[r2SCAN+rVV10] α-cristobalite SiO₂(101) with a single-silanol density of 4.9 nm⁻², band of the torsion of OH bonded to Si (one mode per cell) at the reacting site before the step O-HfCl3* + MeOH → O-HfCl2(OMe)* + HCl (earlier: HfCl4 binds at O-H and loses Cl as HCl), 1.6 nm² cell (remark: not checked against measurements): infrared intensity (per cell, field normal to the surface) = 3.5 km/mol